Calculated properties

| crystal | system | functional | remark | TS energy vs. gas-phase reactant [eV] |
|---|---|---|---|---|
| the reaction CH3CH2I* → CH2CH2I* + H* on Ru(0001) precovered with 0.6 cymene per nm² | 1.59 nm² cell, cymene: p-cymene | r²SCAN+rVV10//rev-vdW-DF2 | the same calculation in rev-vdW-DF2 missed its lab check on clean surfaces' barriers; any barrier to entering the layer is left out; the saddle is mainly another motion than the bond's breaking; a reactant or product has no intact minimum; further bonds break past the saddle | -1.30 |